DFT results

Formula	System	Functional	Remark	Leading-edge position of the O K-edge XAS at σ_abs = 0.25 Mb [eV]	O K-edge XAS centroid (528–548 eV) [eV]	Position of the 1st of 3 absorption peaks at the O K edge [eV]	O K-edge photoabsorption peak location (no. 2 of 3) [eV]	O K-edge absorption peak energy (3rd of 3 peaks) [eV]
amorphous InGaZnO4	O atom (neighbours Ga at 1.87 Å (which has 4 O), Zn at 1.94 Å (5 O), Zn at 2.07 Å (4 O)), defect-free, quenched sample 5, 1 eV broadening, energy scale calibrated to ZnO's measured peak	r²SCAN with half a core hole	such values missed their lab check; a learned potential made the glass	531.85	538.92	534.6	540.8	544.8